[ωB97X-D3(BJ)] gaseous FeI⁻, quintet, anion of: iron monoiodide: net Hirshfeld charge on the Fe atom = -0.49 e, net Hirshfeld charge on the I atom = -0.51 e, Hirshfeld spin population ρ_spin(Fe) = 3.89, Hirshfeld spin population ρ_spin(I) = 0.11
[ωB97X-D3(BJ)] gaseous FeF⁺, quintet, cation of: iron monofluoride: net Hirshfeld charge on the Fe atom = 1.18 e, net Hirshfeld charge on the F atom = -0.18 e, Hirshfeld spin population ρ_spin(Fe) = 3.73, Hirshfeld spin population ρ_spin(F) = 0.27
[ωB97X-D3(BJ)] gaseous FeCl2, name: iron dichloride: net Hirshfeld charge on the Fe atom = 0.51 e, Hirshfeld atomic charge of each Cl = -0.26 e, Hirshfeld spin population ρ_spin(Fe) = 3.72, Hirshfeld atomic spin population of each Cl = 0.14
[ωB97X-D3(BJ)] gaseous FeCpH(CO), name: carbonyl(cyclopentadienyl)hydridoiron: net Hirshfeld charge on the Fe atom = 0.12 e, Hirshfeld fragment charge of Cp = 0.00 e, Hirshfeld charge q of the H atom bonded only to the central Fe = -0.12 e, Hirshfeld charge on the CO ligand = 0.00 e, Hirshfeld spin population ρ_spin(Fe) = 1.99, Hirshfeld spin population of the cyclopentadienyl (Cp) group = 0.07
[ωB97X-D3(BJ)] gaseous FeCpH(CO)2, name: dicarbonyl(cyclopentadienyl)hydridoiron: net Hirshfeld charge on the Fe atom = 0.00 e, Hirshfeld fragment charge of Cp = 0.09 e, Hirshfeld charge q of the H atom bonded only to the central Fe = -0.06 e, Hirshfeld charge on each CO ligand = -0.02 e
[ωB97X-D3(BJ)] gaseous FeF2(CO)2⁻, quartet, anion of: dicarbonyldifluoroiron (remark: a ground state's spin is unsure): net Hirshfeld charge on the Fe atom = 0.15 e, Hirshfeld atomic charge of each F = -0.43 e, Hirshfeld charge on each CO ligand = -0.14 e, Hirshfeld spin population ρ_spin(Fe) = 3.18, Hirshfeld atomic spin population of each F = 0.11, Hirshfeld spin density on each carbonyl ligand = -0.20
[ωB97X-D3(BJ)] gaseous FeCl(CO)2⁻, triplet, anion of: dicarbonylchloroiron: net Hirshfeld charge on the Fe atom = -0.01 e, net Hirshfeld charge on the Cl atom = -0.45 e, Hirshfeld charge on each CO ligand = -0.27 e, Hirshfeld spin population ρ_spin(Fe) = 2.42, Hirshfeld spin population ρ_spin(Cl) = 0.09, Hirshfeld spin density on each carbonyl ligand = -0.25
[ωB97X-D3(BJ)] gaseous Fe(C2H4)(CO)3⁺, quartet, cation of: tricarbonyl(ethylene)iron (remark: a ground state's spin is unsure): net Hirshfeld charge on the Fe atom = 0.18 e, sum of Hirshfeld atomic charges over the ethylene ligand = 0.26 e, algebraically smallest Hirshfeld charge of an individual carbon monoxide ligand = 0.18 e, most positive Hirshfeld charge on a single CO ligand = 0.20 e, Hirshfeld spin population ρ_spin(Fe) = 2.77, Hirshfeld spin population on the ethylene ligand = 0.07
[ωB97X-D3(BJ)] gaseous FeI, name: iron monoiodide (remark: a ground state's spin is unsure): net Hirshfeld charge on the Fe atom = 0.26 e, net Hirshfeld charge on the I atom = -0.26 e, Hirshfeld spin population ρ_spin(Fe) = 4.75, Hirshfeld spin population ρ_spin(I) = 0.25
[ωB97X-D3(BJ)] gaseous FeI(CO)3, name: tricarbonyliodoiron (remark: a ground state's spin is unsure): net Hirshfeld charge on the Fe atom = 0.06 e, net Hirshfeld charge on the I atom = -0.20 e, algebraically smallest Hirshfeld charge of an individual carbon monoxide ligand = 0.01 e, most positive Hirshfeld charge on a single CO ligand = 0.07 e, Hirshfeld spin population ρ_spin(Fe) = 1.12, Hirshfeld spin population ρ_spin(I) = -0.02
[ωB97X-D3(BJ)] gaseous FeBr2, name: iron dibromide: net Hirshfeld charge on the Fe atom = 0.46 e, Hirshfeld atomic charge of each Br = -0.23 e, Hirshfeld spin population ρ_spin(Fe) = 3.72, Hirshfeld atomic spin population of each Br = 0.14